1. In3Cu5O4 [Cm], -1% biaxial strain in the (010) plane: GGA-PBEsol E_strained − E_unstrained 0.852 meV/atom, direction-averaged in-plane stress σ_ip (positive for tension) -0.772 GPa
2. tin hafnium germanide Sn4HfGe3 [P3m1]: GGA-PBE volume 31 Å3/atom
3. intermetallic La2VFe16 [R3m]: GGA-PBE unit-cell parameter a 8.560 angstrom, lattice parameter c 12.62 angstrom
4. Ge3CO8 [C2]: SevenNet-0+D3(BJ) (machine-learned potential) lowest optical phonon frequency at Γ (imaginary shown as negative) 79.41 1/cm